formula	space group	system	theory	remark	result
CuSn<sub>4</sub>	Ccce, No. 68	-2% biaxial strain parallel to (001)	LDA	-	average volume per atom 22 Å^3/atom
BaSnO<sub>2</sub>S	P4/mmm, No. 123	at 8 gigapascals	PBE+D3	-	average volume per atom 17 Å^3/atom
LiGaNb<sub>2</sub>O<sub>6</sub>	Pmm2, No. 25	at 8 gigapascals	PBEsol	-	average volume per atom 11 Å^3/atom
Ge2Bi2O5	P-3m1	-	LDA	-	density of states N(E) averaged over approximately E<sub>F</sub> ± 0.2 eV 0.088 states/eV per atom
Ga<sub>2</sub>AlP<sub>3</sub>	P3m1, No. 156	-	LDA+SOC	-	average electron effective mass 0.36 mₑ
InAu<sub>3</sub>Se<sub>2</sub>	Pmmm, No. 47	-	LDA	without LO-TO splitting	highest-frequency Γ mode without LO–TO splitting 227 1/cm
ZrGeSi	F222	-	PBE	-	average volume per atom 18 Å^3/atom
GaAl<sub>5</sub>P<sub>6</sub>	Cm, No. 8	+3% biaxial strain parallel to (100)	PBEsol	-	largest Al–ligand distance in the first coordination shell 2.394 Å; out-of-plane strain normal to (100) -3.161 %
1T-PtSe<sub>2</sub>	-	-3% biaxial strain parallel to (0001)	PBE+D3(BJ)	-	out-of-plane strain normal to (0001) 4.596 %
HfZr<sub>3</sub>Si<sub>4</sub>	Pm, No. 6	constrained to the HfTi<sub>3</sub>Si<sub>4</sub> lattice	PBEsol	-	density of states N(E) averaged over approximately E<sub>F</sub> ± 0.4 eV 0.241 states/eV per atom
ZrHf<sub>3</sub>Si<sub>4</sub>	Pm, No. 6	at 2 gigapascals	SevenNet-0 (machine-learned potential)	-	average volume per atom 17 Å^3/atom
WCrAl<sub>10</sub>	P312, No. 149	-	PBE	-	density of states N(E) averaged over approximately E<sub>F</sub> ± 0.4 eV 0.251 states/eV per atom
Mo3ReS8	Pmm2	+1% uniaxial strain along [001]	PBE+D3(BJ)	-	density of states N(E) averaged over approximately E<sub>F</sub> ± 0.4 eV 0.240 states/eV per atom; strain energy 0.944 meV/atom; longitudinal stress in uniaxial tension (+) or compression (−) 1.808 GPa
Al<sub>2</sub>TeSe	P6<sub>3</sub>mc, No. 186	-	rev-vdW-DF2	-	c<sub>13</sub> 9.06 GPa; c<sub>33</sub> 33.00 GPa; c<sub>44</sub> 7.87 GPa; VRH Poisson's ratio 0.252
HfZr<sub>3</sub>Ti<sub>2</sub>N<sub>6</sub>	Amm2, No. 38	-	PBEsol	-	average volume per atom 11 Å^3/atom
TiSn<sub>2</sub>S<sub>3</sub>Se<sub>3</sub>	P3m1, No. 156	-	LDA	doubtful: it includes the strain energy of another functional's geometry	formation energy -0.8 eV per atom